Calculated properties

1. LuZnBePO4F4 (space group No. 51): HSE06 computed band gap 6.28 eV
2. MoSnO4 (space group No. 198): r2SCAN shear modulus 17 GPa, Young's modulus 41 GPa
3. NiTiF8 (space group C2): r²SCAN+rVV10 density 3.80 g/cm³, energy above competing phases 6 meV/atom, cohesive energy 4.32 eV/atom
4. NiAu2Tl3Bi3 (space group P-62m): PBEsol shear modulus 20 GPa, Young's modulus 55 GPa
5. Zr8O8TeSe3S4 (space group No. 99): r²SCAN+rVV10 volume 15.8 Å³/atom
6. PaAlBr8 (space group No. 1): r2SCAN volume 36.4 Å³/atom
7. Nb14InLi13O28 (space group No. 143): r2SCAN largest atomic moment 0.93 μB, magnetisation 0.04 T, lead of parallel spins over the best other order 2 meV per magnetic atom
8. Ba2ZnS3 (space group Pnma), (101) surface: r2SCAN surface energy 0.55 J/m2
9. Sn12Ge11TeO48 (space group No. 10): B3LYP computed band gap 1.87 eV
10. Ga3InO6 (space group No. 8): r2SCAN hole self-trapping energy 0.67 eV, depth of the self-trapped hole's level 1.74 eV
11. In2Ir2Tm3Dy5 (space group No. 216): r2SCAN density 10.37 g/cm³, states at Fermi level 0.52 per eV per atom
12. CoSn-type PbRh: r²SCAN+rVV10 density 12.46 g/cm³, energy above competing phases 8 meV/atom, cohesive energy 4.60 eV/atom, states at Fermi level 0.32 per eV per atom
13. TiTh2La2N5 (space group No. 71): r2SCAN magnetic moment 0.00 μB/atom
14. Ti3Cu2Ga (space group Fd-3m): r2SCAN magnetic moment 0.49 μB/atom
15. La3O4Cl (space group No. 119), spin-restricted: r2SCAN formation energy -3.57 eV/atom
16. Sr3Nb6F20 (space group P-3c1): r2SCAN volume 16.0 Å³/atom
17. Ni4ThNd(11-24) surface (space group No. 191), spin-restricted: PBEsol surface energy 1.48 J/m2
18. V2O5 (space group No. 62): the study of doping limits (r²SCAN+rVV10, against HSE06's band edges) n-type doping limit below the conduction-band bottom -0.27 eV, p-type doping limit above the valence-band top 1.92 eV
19. TaTi24N26 (space group No. 156): r2SCAN magnetic moment 0.00 μB/atom
20. Sn3CoFe2 (space group No. 65): r2SCAN volume 18.2 Å³/atom
21. Ca2BaP2 (space group No. 164): LAK magnetic moment 0.00 μB/atom
22. Ti2Ni4Pd5Al (space group P4/mmm): LDA magnetic moment 0.00 μB/atom
23. PdTe3 (space group No. 166): r2SCAN volume 26.3 Å³/atom
24. Li2SiH6 (space group P42/mnm): r2SCAN formation energy -0.17 eV/atom
25. Mg11LiKO10F4 (space group No. 164): r2SCAN shear modulus 67 GPa, Young's modulus 166 GPa
26. Ni4IrB3 (space group I4/mcm), (310) surface, no spin: r2SCAN surface energy 1.83 J/m2
27. Sc29S35 (space group No. 148): r2SCAN shear modulus 39 GPa, Young's modulus 96 GPa
28. CoFeTaTiAs2(10-1) surface (space group No. 11): r2SCAN surface energy 1.85 J/m2
29. GaZn3S4Cl (space group No. 81): r²SCAN+rVV10 magnetic moment 0.00 μB/atom
30. Pt2GeSi (space group No. 31), H at an interstitial site (H_i): r2SCAN binding energy of one added H atom -1.36 eV, volume that one added H atom takes up 7.7 Å³, change of the cell's net moment with one H atom added 0.00 μB
31. As4S29 (space group No. 1): HSE06 computed band gap 3.19 eV
32. antifluorite K2Se: r2SCAN density 2.30 g/cm³, energy above competing phases -191 meV/atom, cohesive energy 2.71 eV/atom [observed: density 2.29 g/cm³, cohesive energy 2.7 eV per atom (heats of formation)]